DFT results

With r²SCAN, we obtain for SrMgZnSi₂ in I4̄m2 (using the SrAgZnSi₂ cell parameters) an average nearest-neighbour interatomic distance of 2.638 Å and an average Mg-site bond length (4 nearest neighbors) of 2.595 Å.